First-principles data

Calculations on Ar interstitial migration in orthorhombic titanium monosilicide in #62 with r²SCAN (remark: not checked against measurements; the small cell strains the interstitial, raising its energy; the small cell strains the saddle, raising its energy; one hop wasn't confirmed by a DFT saddle, so a barrier may be higher) yield a diffusion barrier along [010] without ZPE correction of 1.37 eV and an Em along [010] (with ZPE) of 1.36 eV. With PBEsol on rescaled r2SCAN geometries, we obtain for He interstitial migration in orthorhombic dinickel silicide in #62 (remark: not checked against measurements; an unconverged hop may be higher) a diffusion barrier along [010] without ZPE correction of 0.31 eV and an energy barrier for [010] diffusion with zero-point vibrational energy from r2SCAN of 0.26 eV.